Computed values

## ordered Sr0.5Ca0.5Te2 (#125)
PET-MAD-S 1.6 (machine-learned potential) results
formation energy: -1.31 eV per atom

## ClIZr (#12), sheet, 1-layer-thick film
rVV10 results
formation energy: -1.44 eV per atom

## BMg2 (#12)
rMS-RPBEl results
formation energy: -0.05 eV per atom

## BIr6Zr2 (#225)
HSE results
formation energy: -1.01 eV per atom

## ordered GaAs0.8Sb0.2 (#82)
r²SCAN results
formation energy: -0.40 eV per atom

## ordered Ba2AuS2Br0.5Cl0.5 (#10)
LDA results
remark: doubtful: it includes the strain energy of another functional's geometry
formation energy: -1.76 eV per atom

## InSSbSn (#160)
r²SCAN results
formation energy: -0.27 eV per atom

## Fe4GaTi3 (#123)
HSE results
remark: doubtful: it includes the strain energy of another functional's geometry
formation energy: 0.08 eV per atom

## Ti5S4 (I4/m)
LAK results
remark: doubtful: it includes the strain energy of another functional's geometry
formation energy: -1.33 eV per atom

## AlCaPt2Si (#129)
r²SCAN results
formation energy: -1.09 eV per atom

## MgSnSr2 (#225)
GGA-PBEsol results
formation energy: -0.44 eV per atom

## Fe8Pt (I4/mmm)
GGA-PBEsol results
formation energy: -0.01 eV per atom